Simulation summary

| crystal | symmetry | experimental value | theory | remark | result |
|---|---|---|---|---|---|
| MoPt3Si2 | P4/mmm | - | r²SCAN | - | mass density 14.12 g/cm3; mean NN distance 2.639 Å; lattice parameter a 2.837 Å; cell length c 10.77 Å; Pt-site bond distance averaged over the first neighbor shell 2.768 Å |
| B2 MnPd | Pm-3m | MnPd (P4/mmm): ordered moment = 4.4 μB (for Mn, neutron diffraction) | r2SCAN+SOC | not the ground state | DOS near EF (about ±0.2 eV) 0.509 states/eV per atom; largest local magnetic moment (spin contribution) 4.101 μ_B; largest absolute orbital contribution to an atom's magnetic moment 0.024 μ_B |